[optB86b-vdW] BaCu2Al intermetallic in R-3m, +2.25% uniaxial strain along [0001], other dimensions held: computed band gap = 0.0 eV
[HSE06 hybrid DFT] AuO2RbSe in C2/c: computed band gap = 2.3 eV
[HISS] As4BGa4Sb in R3m: computed band gap = 0.0 eV
[HSE06 hybrid DFT] NbW5V2 intermetallic in I4/mmm: computed band gap = 0.0 eV
[DD-r²SCANH] β-cristobalite O2Si in I-42d, +3% shear strain between [110] and [001]: computed band gap = 10.5 eV [experiment: unstrained O2Si (phase not stated): band gap 9.0 eV (indirect)]
[ωB97X] HgWO4 in I41/a: computed band gap = 8.6 eV
[HSEsol+SOC] As2BGa2InP2 in Cm: computed band gap = 1.0 eV
[HSE06 hybrid DFT] Pt2Al in Cmc21, on the lattice of Ni2Al: computed band gap = 0.0 eV
[r2SCAN meta-GGA] RbZnBiF6 (rubidium zinc bismuth fluoride) in P312: computed band gap = 4.9 eV
[HISS] AgSSeY in P3m1, 3 + 3 superlattice: computed band gap = 3.1 eV
[HSE12s] B-type O3Sc2 in C2/m: computed band gap = 5.6 eV [experiment: O3Sc2 (Ia-3): band gap 6.0 eV (approximate)]
[B1WC] Ba2RuInO6 (barium ruthenium indium oxide) in Fm-3m, +0.5% biaxial strain in the (111) plane (remark: not the ground state): computed band gap = 2.1 eV
[HLE17] SrYScTe4 in P2/m: computed band gap = 1.1 eV
[HSE06 hybrid DFT] KTaO3 (potassium tantalum oxide) in Pm-3m, started as Pm-3m: computed band gap = 3.5 eV [experiment: band gap 3.5 eV (perovskite, approximate)]
[HSE06 hybrid DFT] GeSi3C4 in P-4m2, -3% uniaxial strain along [001]: computed band gap = 2.1 eV
[DSH] ZnAlInTiO6 in R3: computed band gap = 5.8 eV